At the GGA-PBE level, Co2ZrSi2 (I4/mmm) shows a mean density of states in a window of roughly ±0.2 eV centred on E_F of 0.525 states/eV per atom. According to AM05, IrCoNiSi6 (I4mm) (+1.5% biaxial strain in the (001) plane) has a mean density of states in a window of roughly ±0.2 eV centred on E_F of 0.287 states/eV per atom. According to DFT-LDA, AgPbF6 (P-1) (remark: doubtful: it relaxed to a cell whose proportions differ from the given one's by over 8%) has a mean density of states in a window of roughly ±0.2 eV centred on E_F of 0.776 states/eV per atom. According to r²SCAN, Ru2FeSi (Fm-3m) (remark: doubtful) has a mean density of states in a window of roughly ±0.2 eV centred on E_F of 0.457 states/eV per atom. At the GGA-PBEsol level, HfWCN (P3m1) shows a mean density of states in a window of roughly ±0.2 eV centred on E_F of 0.358 states/eV per atom and an average Fermi velocity of 3.689 10⁵ m/s. According to r²SCAN, NbMoPt2 (Pm) (biaxially strained by +2% in the (001) plane, cell otherwise fixed) has a mean density of states in a window of roughly ±0.2 eV centred on E_F of 0.861 states/eV per atom and an average in-plane normal stress (+ tensile, − compressive) of 10.59 GPa. According to PBE+D3(BJ), BaGe (Cmcm) (+2% axial strain along [100] at fixed cross-section) has a mean density of states in a window of roughly ±0.2 eV centred on E_F of 0.323 states/eV per atom and an average Fermi velocity of 3.882 10⁵ m/s. According to GGA-PBE, CoNiSi (F-43m) has a mean density of states in a window of roughly ±0.2 eV centred on E_F of 1.468 states/eV per atom, an average Fermi velocity of 2.017 10⁵ m/s, a spin polarization near E_F of -64.42 % and a highest spin moment of any atom of 1.297 Bohr magnetons. According to SCAN, PtNiGe2 (P21/m) (-0.5% biaxial strain in the (001) plane) has a mean density of states in a window of roughly ±0.2 eV centred on E_F of 0.348 states/eV per atom. At the r²SCAN level, TaSi3C4 (P3m1) (-1.6% strain applied along the [0001] axis) shows a mean density of states in a window of roughly ±0.2 eV centred on E_F of 0.273 states/eV per atom. According to GGA-PBE, VN (P-6m2) (on the lattice of NbN) (remark: doubtful) has a mean density of states in a window of roughly ±0.2 eV centred on E_F of 0.193 states/eV per atom. According to GGA-PBE, hexagonal close-packed Ru (external pressure of 4 GPa) has a mean density of states in a window of roughly ±0.2 eV centred on E_F of 0.785 states/eV per atom and an average Fermi velocity of 6.652 10⁵ m/s.